compound	symmetry	functional	net magnetic moment μ [Bohr magnetons per atom]
Li₃MoO₄	No. 121	r2SCAN+U	0.0
AgCdAsS₃	No. 95	HSE06	0.0
Ca₂BiCl	No. 141	r2SCAN	0.0
Ir₃Si	No. 140	r2SCAN	0.0